Relaxed structures from a DFT study of interstitial O near the interface of amorphous Al2O3 on bixbyite In2O3(001)

They can include metastable forms and reference structures, such as a clean host or a free molecule. Learned potentials proposed many of the starting structures, and made any amorphous part.

A periodic cell (Al44In48O139, charge -1, net moment 1 μB), relaxed in r2SCAN:
231
Lattice="10.1571 0 0 0 10.1571 0 0 0 26.5713" pbc="T T T"
O 9.664 3.177 0.062
O 1.982 4.535 0.267
O 7.479 4.779 0.262
O 3.865 9.476 0.364
O 5.811 3.538 0.454
In 2.707 7.761 0.956
In 7.822 2.777 1.092
In 0.07 4.961 1.103
In 7.576 7.763 1.104
In 0.209 9.863 1.084
In 5.284 0.617 1.221
In 2.705 2.822 1.26
In 5.42 5.419 1.294
O 9.294 1.255 2.119
O 6.305 9.129 2.121
O 1.197 6.447 2.152
O 4.129 4.108 2.335
O 4.01 6.819 2.374
O 1.715 9.182 2.432
O 3.658 1.359 2.541
O 9.061 8.667 2.464
O 8.763 4.12 2.565
O 6.807 6.394 2.579
O 6.49 1.746 2.652
O 1.359 3.647 2.695
In 7.813 0.14 3.305
In 2.643 5.277 3.344
In 0.464 7.78 3.642
In 9.96 2.674 3.684
In 5.512 7.79 3.659
In 4.907 2.706 3.762
In 2.657 0.17 3.989
In 7.792 5.242 4.083
O 1.339 1.714 4.847
O 6.43 3.697 4.849
O 9.106 6.829 4.827
O 3.997 8.745 4.778
O 8.727 1.271 4.894
O 1.712 6.376 4.905
O 6.784 9.209 4.862
O 3.635 4.16 4.971
O 1.24 9.122 5.224
O 4.089 1.351 5.283
O 9.197 4.041 5.312
O 6.308 6.457 5.271
In 0.139 0.505 6.224
In 2.676 2.716 6.237
In 7.766 2.702 6.236
In 0.149 5.599 6.236
In 2.66 7.794 6.222
In 7.743 7.795 6.211
In 5.221 9.979 6.204
In 5.21 4.913 6.255
O 6.324 1.371 7.199
O 1.258 4.06 7.231
O 4.084 6.454 7.218
O 9.174 9.129 7.194
O 1.706 1.29 7.597
O 6.786 4.129 7.58
O 8.719 6.376 7.574
O 6.401 8.764 7.639
O 3.634 9.219 7.559
O 9.102 1.732 7.665
O 4.012 3.671 7.712
O 1.33 6.83 7.67
In 7.744 0.173 8.409
In 2.672 5.251 8.444
In 0.49 2.709 8.768
In 5.562 2.71 8.785
In 4.854 7.804 8.754
In 9.936 7.793 8.767
In 2.668 0.172 9.112
In 7.76 5.254 9.098
O 6.404 6.833 9.848
O 4.007 1.733 9.944
O 9.107 3.669 9.879
O 1.316 8.766 9.901
O 6.782 1.283 9.958
O 1.706 4.133 10.002
O 3.624 6.388 9.979
O 8.709 9.222 9.953
O 6.363 4.07 10.322
O 9.181 6.442 10.348
O 4.079 9.155 10.331
O 1.24 1.368 10.372
In 5.186 0.534 11.334
In 7.776 2.713 11.284
In 0.128 4.881 11.305
In 5.239 5.612 11.283
In 2.672 7.824 11.304
In 7.717 7.798 11.286
In 0.11 9.998 11.315
In 2.67 2.683 11.351
O 4.133 4.034 12.173
O 6.272 9.136 12.247
O 1.224 6.43 12.338
O 9.167 1.371 12.387
O 6.416 1.817 12.648
O 8.743 4.119 12.646
O 6.791 6.37 12.616
O 4.018 6.878 12.693
O 9.086 8.769 12.658
O 1.673 9.188 12.672
O 1.348 3.649 12.762
O 3.616 1.303 12.854
In 7.663 0.131 13.444
In 2.724 5.27 13.374
In 0.394 7.731 13.805
In 4.915 2.736 13.864
In 9.981 2.728 13.922
In 5.509 7.744 13.938
In 7.858 5.31 14.154
In 2.563 0.058 14.288
O 3.808 4.247 14.809
O 8.909 6.98 14.879
O 6.973 8.958 14.9
O 4.154 9.027 15.012
O 1.058 1.407 15.076
O 6.706 3.57 15.094
O 8.675 1.124 15.211
O 5.799 1.232 15.207
O 2.11 6.286 15.225
O 9.327 4.165 15.336
O 6.093 6.144 15.262
O 1.103 8.899 15.446
Al 7.245 2 15.791
Al 7.997 8.07 15.962
Al 4.782 0.123 16.097
Al 10.134 0.169 16.093
O 3.343 1.153 16.256
Al 6.024 4.74 16.27
Al 3.046 4.925 16.273
O 1.591 3.866 16.408
Al 1.916 2.084 16.718
Al 0.047 4.776 16.716
Al 1.677 7.312 16.652
O 9.139 9.056 16.929
O 4.623 4.085 17.12
O 0.119 6.507 17.197
O 7.455 4.87 17.402
O 7.068 7.59 17.369
O 0.635 1.068 17.522
O 7.295 2.06 17.556
O 2.862 6.13 17.605
O 5.588 9.887 17.588
O 1.477 8.505 18.015
O 9.752 3.926 18.297
O 2.451 2.763 18.447
Al 7.995 3.463 18.422
Al 7.6 6.31 18.417
Al 9.881 8.121 18.365
Al 4.168 3.187 18.559
Al 5.865 8.286 18.589
Al 6.52 0.811 18.721
O 4.155 7.977 18.959
Al 0.774 0.689 19.26
Al 1.089 3.584 19.323
Al 2.627 8.713 19.34
O 5.018 1.801 19.362
Al 3.313 6.18 19.382
O 6.232 6.598 19.426
O 8.916 6.942 19.454
O 6.83 9.409 19.606
O 9.752 9.524 19.602
O 2.478 0.265 19.749
O 6.945 3.919 19.739
O 4.286 4.542 19.665
O 7.739 1.462 20.032
O 0.311 2.179 20.131
O 1.85 4.935 20.13
O 2.117 7.341 20.288
Al 5.957 5.33 20.628
Al 8.253 9.817 20.663
Al 3.963 1.003 20.762
Al 6.511 2.579 20.935
O 4.301 6.25 21.21
Al 8.583 6.774 21.267
Al 3.736 4.228 21.436
Al 9.26 2.26 21.521
O 3.13 2.469 21.493
Al 1.676 6.168 21.604
O 5.568 1.222 21.716
O 3.774 9.485 21.748
O 5.474 3.951 21.817
O 7.318 5.683 21.77
O 7.92 8.362 21.806
O 9.192 0.533 21.987
O 10.077 6.115 21.976
O 7.771 2.935 22.128
Al 4.018 7.705 22.201
O 0.166 3.382 22.413
O 2.446 4.671 22.578
Al 1.828 2.852 22.779
O 2.423 7.339 22.841
O 1.516 0.975 22.925
Al 6.986 4.231 23.147
Al 2.967 0.004 23.171
Al 0.017 0.099 23.383
Al 10.042 4.933 23.363
Al 6.98 8.264 23.371
Al 5.763 1.17 23.465
O 5.261 7.693 23.478
O 0.143 8.603 23.934
O 6.926 10.009 23.973
O 4.133 0.931 24.08
O 8.534 4.65 24.131
O 6.173 2.712 24.187
O 6.23 5.369 24.302
O 0.895 5.896 24.523
O 7.995 7.378 24.479
Al 1.796 7.693 24.53
O 1.601 3.19 24.553
O 2.56 9.322 24.603
O 9.476 1.102 24.721
Al 4.877 6.344 24.921
O 4.049 4.554 25.04
Al 2.312 4.905 25.157
Al 7.672 5.744 25.314
Al 7.941 0.385 25.368
Al 9.509 7.86 25.409
Al 5.06 3.183 25.481
O 3.153 6.788 25.455
Al 0.469 2.249 25.561
Al 3.17 0.423 25.754
O 0.963 8.146 26.298
O 8.653 9.211 26.305
O 4.027 1.943 26.352
O 5.88 6.858 26.374
O 1.534 1.113 26.488
O 6.96 1.166 26.53
O 8.991 6.511 26.563

A periodic cell (Al44In48O139), relaxed in r2SCAN:
231
Lattice="10.1571 0 0 0 10.1571 0 0 0 26.5713" pbc="T T T"
O 9.606 3.22 0.024
O 6.428 3.961 0.19
O 1.985 4.461 0.271
O 3.886 9.478 0.352
O 8.814 6.227 0.934
In 2.676 7.771 0.958
In 7.876 2.69 1.145
In 0.208 9.834 1.096
In 7.526 7.853 1.227
In 5.279 0.592 1.265
In 2.741 2.769 1.269
In 0.205 4.801 1.294
In 5.397 5.434 1.279
O 9.321 1.243 2.119
O 1.301 6.425 2.184
O 6.25 9.135 2.212
O 4.217 4.039 2.265
O 4.045 6.804 2.321
O 1.722 9.165 2.426
O 9.061 8.715 2.529
O 3.663 1.334 2.576
O 8.733 4.023 2.604
O 6.745 6.358 2.618
O 6.499 1.74 2.653
O 1.4 3.614 2.747
In 7.816 0.144 3.38
In 2.724 5.266 3.365
In 0.481 7.747 3.656
In 5.5 7.747 3.736
In 9.974 2.641 3.755
In 4.927 2.676 3.8
In 2.661 0.142 4.018
In 7.786 5.213 4.104
O 9.111 6.799 4.816
O 3.988 8.718 4.794
O 8.741 1.256 4.927
O 1.355 1.686 4.87
O 6.444 3.67 4.875
O 3.67 4.135 4.946
O 1.736 6.349 4.917
O 6.784 9.186 4.897
O 1.241 9.098 5.226
O 4.098 1.327 5.301
O 9.21 4.024 5.327
O 6.324 6.432 5.307
In 7.76 7.774 6.241
In 5.226 9.963 6.245
In 0.16 0.476 6.265
In 2.691 2.698 6.259
In 7.78 2.694 6.282
In 5.226 4.893 6.29
In 0.162 5.582 6.253
In 2.659 7.774 6.252
O 6.334 1.359 7.212
O 1.276 4.04 7.231
O 4.092 6.437 7.226
O 9.184 9.107 7.206
O 1.72 1.274 7.607
O 6.799 4.118 7.599
O 8.733 6.355 7.578
O 3.637 9.204 7.569
O 9.119 1.711 7.681
O 4.025 3.657 7.706
O 1.334 6.811 7.682
O 6.409 8.749 7.657
In 7.749 0.158 8.432
In 2.682 5.238 8.461
In 0.5 2.699 8.787
In 5.57 2.698 8.81
In 4.861 7.79 8.776
In 9.946 7.778 8.79
In 2.677 0.162 9.132
In 7.769 5.247 9.119
O 4.011 1.729 9.948
O 9.114 3.663 9.882
O 6.415 6.823 9.854
O 1.326 8.758 9.905
O 6.789 1.276 9.968
O 1.712 4.125 10.005
O 3.632 6.381 9.985
O 8.72 9.21 9.96
O 6.367 4.063 10.331
O 4.087 9.149 10.338
O 1.249 1.361 10.377
O 9.189 6.434 10.355
In 5.188 0.531 11.348
In 7.783 2.711 11.295
In 0.135 4.876 11.317
In 5.247 5.608 11.298
In 2.678 7.82 11.315
In 7.723 7.793 11.299
In 0.116 9.995 11.323
In 2.674 2.678 11.364
O 4.134 4.033 12.175
O 6.278 9.132 12.244
O 1.229 6.431 12.343
O 9.175 1.372 12.383
O 6.418 1.816 12.649
O 8.746 4.121 12.649
O 6.797 6.369 12.618
O 4.024 6.876 12.696
O 9.093 8.769 12.661
O 1.678 9.188 12.673
O 1.351 3.649 12.764
O 3.619 1.303 12.854
In 7.669 0.134 13.437
In 2.726 5.272 13.38
In 0.401 7.735 13.811
In 4.915 2.744 13.864
In 9.981 2.732 13.926
In 5.508 7.751 13.94
In 7.864 5.316 14.157
In 2.557 0.066 14.288
O 3.808 4.254 14.812
O 8.912 6.989 14.878
O 6.972 8.971 14.891
O 4.149 9.039 15.005
O 1.06 1.418 15.079
O 6.709 3.579 15.081
O 8.678 1.134 15.2
O 5.795 1.244 15.202
O 2.12 6.299 15.234
O 9.333 4.171 15.339
O 6.089 6.152 15.255
O 1.104 8.911 15.45
Al 7.246 2.007 15.776
Al 8.002 8.088 15.948
Al 4.772 0.139 16.083
Al 10.134 0.185 16.092
O 3.341 1.172 16.261
Al 6.025 4.747 16.257
Al 3.051 4.941 16.278
O 1.596 3.882 16.413
Al 1.913 2.1 16.718
Al 0.052 4.79 16.717
Al 1.677 7.324 16.657
O 9.135 9.076 16.924
O 4.628 4.094 17.111
O 0.118 6.52 17.196
O 7.065 7.611 17.346
O 7.469 4.882 17.377
O 0.626 1.092 17.525
O 7.301 2.064 17.539
O 2.861 6.141 17.623
O 5.571 9.895 17.571
O 1.467 8.515 18.02
O 9.763 3.947 18.309
Al 8.002 3.475 18.394
Al 7.593 6.326 18.385
Al 9.87 8.139 18.353
O 2.45 2.779 18.458
Al 4.171 3.196 18.544
Al 5.851 8.297 18.559
Al 6.515 0.81 18.69
O 4.141 8.011 18.974
Al 0.762 0.714 19.26
Al 1.095 3.597 19.34
Al 2.598 8.725 19.349
O 5.019 1.814 19.365
Al 3.368 6.233 19.382
O 6.193 6.588 19.36
O 8.899 6.961 19.435
O 4.283 4.565 19.637
O 6.821 9.408 19.574
O 9.75 9.542 19.599
O 2.46 0.278 19.748
O 6.922 3.904 19.692
O 7.723 1.446 20.009
O 0.303 2.201 20.155
O 1.881 4.885 20.24
O 2.113 7.332 20.298
Al 5.936 5.314 20.558
Al 8.241 9.847 20.627
Al 3.934 1.011 20.755
Al 6.485 2.557 20.877
O 4.3 6.271 21.19
Al 8.566 6.796 21.238
Al 3.691 4.233 21.392
Al 9.264 2.28 21.541
O 3.105 2.472 21.486
Al 1.673 6.168 21.633
O 5.539 1.223 21.717
O 7.303 5.683 21.683
O 7.889 8.396 21.749
O 5.448 3.939 21.756
O 3.737 9.506 21.753
O 9.172 0.553 21.999
O 10.057 6.131 21.981
O 7.748 2.941 22.075
Al 3.998 7.729 22.165
O 0.156 3.387 22.492
O 2.514 4.658 22.668
Al 1.84 2.856 22.8
O 1.506 0.979 22.927
O 2.428 7.346 22.858
Al 6.914 4.241 23.022
Al 2.946 10.156 23.194
Al 6.914 8.378 23.27
Al 0.013 0.113 23.375
Al 9.975 4.959 23.372
Al 5.726 1.228 23.462
O 5.215 7.792 23.467
O 0.15 8.603 23.898
O 6.902 10.076 23.959
O 4.111 0.94 24.114
O 8.405 4.707 24.055
O 6.081 5.431 24.078
O 6.157 2.765 24.161
O 7.952 7.47 24.319
O 0.943 5.846 24.49
Al 1.791 7.692 24.537
O 1.667 3.124 24.592
O 2.516 9.351 24.65
O 9.499 1.048 24.793
Al 4.825 6.375 24.889
Al 2.328 4.821 25.149
Al 7.47 5.891 25.062
O 4.12 4.602 25.3
Al 9.454 7.893 25.305
Al 7.914 0.367 25.375
O 3.166 6.849 25.489
Al 0.481 2.249 25.598
Al 5.26 3.267 25.59
Al 3.234 0.469 25.749
O 8.975 6.244 26.064
O 6.126 6.714 26.255
O 0.859 8.108 26.311
O 8.562 9.125 26.31
O 4.218 2.001 26.433
O 1.602 1.164 26.545
O 6.948 1.165 26.541

A periodic cell (Al44In48O139), relaxed in r2SCAN:
231
Lattice="10.1571 0 0 0 10.1571 0 0 0 26.5713" pbc="T T T"
O 9.587 3.211 0.002
O 1.96 4.56 0.201
O 3.859 9.42 0.322
In 5.016 5.335 0.953
In 2.615 7.779 0.971
In 7.528 7.824 0.997
In 0.095 4.965 1.057
In 0.175 9.818 1.075
In 2.656 2.769 1.178
In 7.858 2.758 1.155
In 5.248 0.571 1.253
O 9.281 1.237 2.086
O 1.191 6.434 2.146
O 6.277 9.114 2.111
O 4.099 3.962 2.193
O 3.998 6.79 2.268
O 9.038 8.65 2.432
O 1.68 9.16 2.419
O 3.637 1.308 2.535
O 8.807 4.13 2.527
O 6.487 1.76 2.607
O 1.361 3.612 2.649
O 6.31 5.33 2.61
O 7.083 6.603 2.651
In 7.806 0.114 3.314
In 2.646 5.218 3.308
In 9.988 2.645 3.68
In 4.904 2.691 3.745
In 0.436 7.74 3.651
In 5.494 7.741 3.664
In 2.653 0.14 3.99
In 7.818 5.113 4.162
O 1.349 1.686 4.841
O 9.117 6.765 4.84
O 3.988 8.699 4.75
O 6.775 9.171 4.845
O 8.744 1.232 4.872
O 6.433 3.58 4.918
O 3.657 4.127 4.904
O 1.73 6.334 4.878
O 6.32 6.403 5.243
O 1.239 9.086 5.207
O 4.097 1.316 5.268
O 9.238 3.967 5.324
In 0.153 0.469 6.229
In 2.694 2.686 6.228
In 0.173 5.565 6.244
In 2.667 7.754 6.213
In 7.748 7.753 6.206
In 5.224 9.95 6.205
In 7.78 2.636 6.273
In 5.226 4.87 6.252
O 6.326 1.324 7.217
O 1.286 4.031 7.224
O 4.1 6.42 7.204
O 9.176 9.095 7.182
O 3.638 9.188 7.541
O 1.72 1.266 7.586
O 6.809 4.102 7.592
O 8.735 6.343 7.569
O 6.408 8.723 7.62
O 9.122 1.689 7.671
O 4.03 3.643 7.683
O 1.345 6.803 7.662
In 7.744 0.133 8.419
In 2.695 5.229 8.446
In 0.505 2.69 8.771
In 5.579 2.696 8.795
In 4.863 7.78 8.751
In 9.951 7.772 8.766
In 2.685 0.158 9.106
In 7.772 5.241 9.107
O 6.42 6.826 9.85
O 4.018 1.733 9.943
O 9.128 3.66 9.881
O 1.33 8.755 9.89
O 8.727 9.202 9.949
O 6.802 1.274 9.959
O 1.72 4.124 9.999
O 3.639 6.377 9.977
O 6.373 4.064 10.332
O 9.197 6.432 10.347
O 4.095 9.151 10.318
O 1.259 1.36 10.364
In 5.198 0.534 11.331
In 7.798 2.715 11.287
In 0.148 4.882 11.312
In 5.259 5.617 11.294
In 2.685 7.825 11.301
In 7.733 7.791 11.292
In 0.124 9.996 11.308
In 2.679 2.684 11.355
O 4.136 4.048 12.181
O 6.286 9.139 12.237
O 1.24 6.438 12.344
O 9.194 1.38 12.383
O 6.428 1.824 12.636
O 6.808 6.375 12.626
O 8.765 4.129 12.662
O 4.032 6.893 12.695
O 9.102 8.772 12.656
O 1.689 9.2 12.665
O 1.372 3.66 12.776
O 3.624 1.325 12.858
In 7.684 0.148 13.422
In 2.738 5.288 13.393
In 4.934 2.777 13.839
In 0.415 7.748 13.81
In 9.992 2.753 13.937
In 5.509 7.774 13.938
In 7.89 5.333 14.172
In 2.548 0.097 14.281
O 3.889 4.333 14.833
O 8.936 7.002 14.903
O 6.977 8.993 14.878
O 4.15 9.089 15.015
O 1.072 1.454 15.109
O 6.731 3.606 15.067
O 8.684 1.152 15.198
O 5.795 1.297 15.189
O 2.115 6.324 15.24
O 6.121 6.191 15.274
O 9.367 4.189 15.379
O 1.107 8.945 15.44
Al 7.259 2.035 15.777
Al 7.996 8.105 15.936
Al 4.763 0.212 16.073
Al 10.137 0.212 16.104
Al 6.004 4.752 16.234
O 3.339 1.222 16.323
Al 3.095 4.995 16.294
O 1.645 3.933 16.453
Al 1.716 7.373 16.657
Al 1.905 2.143 16.769
Al 0.086 4.813 16.762
O 9.126 9.09 16.917
O 4.636 4.114 17.157
O 0.183 6.543 17.248
O 7.046 7.651 17.343
O 7.466 4.897 17.363
O 7.329 2.109 17.541
O 5.64 9.99 17.521
O 0.598 1.13 17.55
O 3.032 6.268 17.588
O 1.438 8.59 17.985
Al 9.842 8.139 18.332
Al 8.015 3.516 18.411
O 9.787 3.995 18.379
Al 7.464 6.326 18.375
O 2.411 2.83 18.531
Al 5.867 8.435 18.473
Al 4.138 3.239 18.593
Al 6.526 0.877 18.698
O 4.181 8.232 18.947
O 5.945 6.515 19.22
Al 0.718 0.727 19.285
Al 3.78 6.428 19.293
Al 2.573 8.775 19.296
O 4.994 1.837 19.368
O 8.771 6.975 19.415
Al 1.086 3.603 19.48
O 6.824 9.432 19.568
O 9.727 9.526 19.622
O 6.894 3.938 19.685
O 4.19 4.599 19.704
O 2.416 0.299 19.772
O 7.696 1.467 20.011
O 2.179 7.265 20.104
O 0.264 2.192 20.211
O 1.811 4.733 20.635
Al 5.89 5.297 20.585
Al 8.213 9.879 20.654
Al 3.925 1.024 20.76
Al 6.494 2.581 20.898
O 4.375 6.369 21.184
Al 8.495 6.834 21.223
Al 1.542 6.327 21.444
O 3.086 2.44 21.529
Al 3.617 4.229 21.493
Al 9.316 2.304 21.649
O 5.551 1.214 21.706
O 7.244 5.733 21.673
O 5.434 3.94 21.763
O 7.863 8.414 21.791
O 3.72 9.502 21.751
O 9.986 6.176 21.939
O 9.139 0.564 22.032
O 7.787 3.014 22.055
Al 3.988 7.749 22.189
O 0.219 3.411 22.585
O 2.346 7.324 22.73
O 1.462 0.95 22.948
Al 1.901 2.821 22.934
Al 6.896 4.25 23.054
O 2.816 4.476 23.081
Al 2.91 10.15 23.176
Al 10.135 0.062 23.402
Al 5.705 1.167 23.449
Al 9.924 4.994 23.367
Al 6.952 8.307 23.354
O 5.211 7.798 23.491
O 0.089 8.549 23.922
O 6.887 10.03 23.985
O 4.085 0.909 24.101
O 6.157 2.716 24.105
O 8.395 4.678 24.114
O 6.069 5.399 24.13
O 7.914 7.339 24.439
O 0.854 5.862 24.485
Al 1.738 7.637 24.473
O 2.51 9.283 24.603
O 1.698 3.026 24.704
O 9.472 1.056 24.771
Al 4.876 6.471 24.823
Al 2.428 4.808 25.03
Al 7.447 5.683 25.314
O 3.155 6.727 25.272
Al 7.903 0.397 25.372
Al 9.435 7.734 25.365
Al 0.445 2.209 25.608
Al 5.37 3.179 25.597
O 4.216 4.542 25.594
Al 3.213 0.42 25.73
O 6.003 6.776 26.276
O 0.882 8.029 26.283
O 8.609 9.166 26.259
O 4.233 1.948 26.422
O 1.568 1.093 26.542
O 6.912 1.242 26.496
O 6.629 4.096 26.541
O 8.779 6.329 26.526

A periodic cell (Al44In48O139), relaxed in r2SCAN:
231
Lattice="10.1571 0 0 0 10.1571 0 0 0 26.5713" pbc="T T T"
O 9.61 3.209 0.005
O 2.04 4.462 0.149
O 6.516 3.945 0.158
O 3.879 9.413 0.311
In 0.208 5.106 0.743
In 2.698 7.731 0.925
In 7.878 2.568 1.033
In 0.213 9.766 1.067
In 2.697 2.745 1.218
In 5.335 5.366 1.222
In 7.618 7.654 1.172
In 5.264 0.504 1.263
O 9.305 1.175 2.07
O 1.302 6.44 2.054
O 6.326 9.043 2.119
O 4.189 3.982 2.224
O 4.026 6.753 2.306
O 1.721 9.134 2.407
O 3.661 1.29 2.543
O 9.176 5.062 2.48
O 9.08 8.587 2.456
O 6.493 1.673 2.612
O 6.731 6.288 2.556
O 1.381 3.554 2.656
O 8.413 3.795 2.677
In 7.826 0.08 3.322
In 2.636 5.194 3.282
In 0.49 7.69 3.623
In 10.005 2.626 3.695
In 5.49 7.734 3.657
In 4.925 2.653 3.756
In 2.652 0.126 3.989
In 7.748 5.294 4.172
O 3.993 8.706 4.756
O 8.746 1.244 4.868
O 1.354 1.674 4.853
O 6.411 3.677 4.862
O 3.641 4.124 4.902
O 1.718 6.324 4.855
O 9.104 6.863 4.871
O 6.773 9.182 4.854
O 1.236 9.083 5.2
O 4.092 1.323 5.276
O 9.201 4.038 5.266
O 6.285 6.463 5.292
In 0.154 0.474 6.232
In 2.684 2.698 6.228
In 7.774 2.692 6.225
In 0.148 5.586 6.232
In 2.658 7.763 6.206
In 7.745 7.807 6.244
In 5.22 9.963 6.207
In 5.192 4.886 6.253
O 6.333 1.363 7.184
O 1.264 4.047 7.213
O 4.078 6.435 7.207
O 9.18 9.13 7.209
O 3.629 9.201 7.541
O 1.712 1.28 7.59
O 9.113 1.733 7.643
O 6.794 4.126 7.571
O 8.721 6.367 7.578
O 1.328 6.818 7.649
O 6.4 8.767 7.643
O 4.012 3.658 7.687
In 7.749 0.181 8.415
In 2.672 5.246 8.443
In 0.492 2.707 8.765
In 5.572 2.711 8.78
In 4.85 7.797 8.753
In 9.944 7.786 8.775
In 2.676 0.171 9.106
In 7.759 5.255 9.101
O 6.407 6.84 9.845
O 6.791 1.296 9.95
O 4.011 1.745 9.936
O 9.115 3.676 9.878
O 1.323 8.767 9.893
O 1.706 4.137 9.995
O 3.625 6.391 9.974
O 8.715 9.226 9.952
O 6.362 4.078 10.32
O 4.083 9.164 10.32
O 1.248 1.374 10.362
O 9.186 6.446 10.35
In 5.189 0.548 11.325
In 2.671 2.696 11.348
In 7.787 2.73 11.284
In 0.138 4.894 11.311
In 5.247 5.628 11.288
In 2.676 7.835 11.303
In 7.721 7.807 11.288
In 0.113 10.009 11.308
O 4.129 4.057 12.176
O 6.276 9.152 12.235
O 1.232 6.447 12.346
O 9.181 1.392 12.382
O 6.419 1.835 12.628
O 6.8 6.385 12.621
O 8.757 4.138 12.659
O 4.024 6.9 12.693
O 9.091 8.783 12.657
O 1.678 9.21 12.663
O 1.364 3.67 12.772
O 3.617 1.334 12.852
In 7.672 0.157 13.423
In 2.731 5.294 13.393
In 4.927 2.782 13.836
In 0.404 7.759 13.808
In 9.987 2.758 13.932
In 5.505 7.776 13.934
In 7.882 5.339 14.168
In 2.545 0.102 14.277
O 3.886 4.334 14.829
O 8.931 7.003 14.901
O 6.971 8.993 14.876
O 4.147 9.091 15.007
O 1.067 1.456 15.103
O 6.728 3.608 15.066
O 8.681 1.151 15.197
O 5.798 1.297 15.179
O 2.12 6.323 15.243
O 6.117 6.192 15.273
O 9.361 4.19 15.375
O 1.107 8.946 15.439
Al 7.258 2.038 15.775
Al 7.99 8.105 15.934
Al 4.764 0.213 16.063
Al 10.133 0.209 16.098
Al 6.002 4.753 16.234
O 3.34 1.226 16.306
Al 3.094 4.992 16.294
O 1.641 3.932 16.447
Al 1.719 7.369 16.658
Al 1.903 2.14 16.759
Al 0.084 4.812 16.756
O 9.124 9.086 16.913
O 4.636 4.106 17.153
O 0.183 6.54 17.243
O 7.042 7.648 17.344
O 7.461 4.897 17.366
O 0.602 1.122 17.543
O 7.33 2.108 17.539
O 5.636 9.993 17.513
O 3.033 6.26 17.592
O 1.44 8.581 17.989
Al 9.843 8.131 18.328
Al 8.014 3.517 18.409
O 9.785 3.99 18.371
Al 7.459 6.326 18.379
O 2.412 2.821 18.52
Al 5.862 8.439 18.464
Al 4.138 3.228 18.588
Al 6.528 0.878 18.692
O 4.181 8.226 18.942
O 5.94 6.506 19.223
Al 0.724 0.715 19.275
Al 3.791 6.42 19.294
Al 2.575 8.763 19.302
O 4.999 1.829 19.368
O 8.775 6.966 19.413
Al 1.084 3.593 19.468
O 6.823 9.436 19.554
O 9.728 9.518 19.614
O 6.896 3.927 19.69
O 4.195 4.585 19.7
O 2.421 0.289 19.768
O 7.701 1.464 20.018
O 2.185 7.261 20.12
O 0.261 2.18 20.195
O 1.808 4.725 20.618
Al 5.895 5.288 20.593
Al 8.213 9.867 20.642
Al 3.927 1.004 20.758
Al 6.483 2.572 20.899
O 4.371 6.35 21.187
Al 8.505 6.824 21.223
O 3.083 2.427 21.503
Al 3.615 4.214 21.476
Al 1.555 6.311 21.451
Al 9.291 2.284 21.618
O 5.542 1.214 21.715
O 7.26 5.715 21.663
O 5.43 3.931 21.769
O 7.845 8.406 21.759
O 3.722 9.478 21.753
O 9.137 0.547 22.023
O 10 6.171 21.951
O 7.769 2.985 22.074
Al 3.989 7.721 22.213
O 0.203 3.385 22.558
O 2.353 7.288 22.763
O 1.469 0.92 22.909
Al 1.883 2.781 22.889
O 2.784 4.45 23.047
Al 6.897 4.223 23.071
Al 2.921 10.135 23.178
Al 6.898 8.323 23.303
Al 10.143 0.055 23.384
Al 9.949 4.966 23.355
Al 5.708 1.19 23.463
O 5.194 7.772 23.509
O 0.112 8.544 23.906
O 6.881 10.031 23.947
O 4.085 0.912 24.1
O 8.414 4.7 24.108
O 6.111 5.427 24.103
O 6.154 2.733 24.15
O 7.935 7.422 24.368
O 0.892 5.784 24.512
Al 1.756 7.632 24.505
O 2.503 9.293 24.613
O 1.691 2.964 24.663
O 9.47 1.016 24.781
Al 4.847 6.344 24.91
Al 2.45 4.719 24.971
Al 7.487 5.849 25.176
Al 9.426 7.812 25.35
Al 7.899 0.302 25.354
O 3.159 6.782 25.364
O 4.228 4.58 25.467
Al 0.459 2.171 25.616
Al 5.309 3.193 25.63
Al 3.217 0.423 25.733
O 6.074 6.699 26.278
O 0.875 8.003 26.27
O 8.598 9.13 26.31
O 4.21 1.94 26.43
O 8.803 6.362 26.423
O 6.876 1.122 26.458
O 1.573 1.069 26.552
